Computed values

tetragonal CoPd3 (space group #123); r²SCAN; net spin moment 0.8 Bohr magnetons per atom; vs observed: CoPd3 (phase not stated): saturation moment per atom = 0.84 μB
pseudobrookite O5Sc2Ti (001), slab thickness = 20.0 Å; HSE03; computed electronic band gap 4.7 eV